DFT results

* YSc2S2 (space group R-3m): HSE06 computed band gap 0.00 eV
* ordered Ba0.75Ca0.25S (space group Cmmm): r2SCAN+rVV10 mean Bader basin volume (Ba) 26.9 Å³, mean Bader basin volume (Ca) 15.0 Å³, mean Bader basin volume (S) 36.5 Å³
* C9H4Cl3IO (space group P-1): r2SCAN+rVV10 energy above hull 406 meV/atom, cohesive energy 4.79 eV/atom, density 2.26 g/cm³, formation energy with spin-orbit coupling 0.039 eV/atom
* NaOH (space group Pbcm): r²SCAN elastic constant (C44) 29.3 GPa, elastic constant (C55) 29.3 GPa, elastic constant (C66) 36.2 GPa